- C vacancy with added 3 H near the interface of nitrided SiO2 on the polar faces of 4H-SiC, 3.8 Å into the 4H-SiC from interface 1, the Si face, (0001), of 4H-SiC against nitrided SiO2: HSE06 hybrid DFT (remark: one site in one model) net spin magnetic moment in charge state 0 1 Bohr magnetons, maximum Hirshfeld spin moment on a single atom (Si), charge state 0 0.18 Bohr magnetons
- O vacancy with 2 La in place of 2 Hf beside it near the interface of orthorhombic HfO2(100) on amorphous SiO2, 0.3 Å into the orthorhombic HfO2 from interface 1: HSE06 hybrid DFT (remark: one site in one model) net spin magnetic moment in charge state +1 1 Bohr magnetons, maximum Hirshfeld spin moment on a single atom (O), charge state +1 0.77 Bohr magnetons